Cs2Sn2Ge2O7 [P-3m1, no. 164] / r2SCAN meta-GGA / mass density 4.97 g/cm^3 / energy above the convex hull of competing phases -38 meV atom⁻¹ / cohesive energy (E_coh) 4.54 eV per atom
Ti3Ta2Sb [P4/mmm, no. 123] / DFT (PBEsol) / net magnetic moment μ 0.0 μB/atom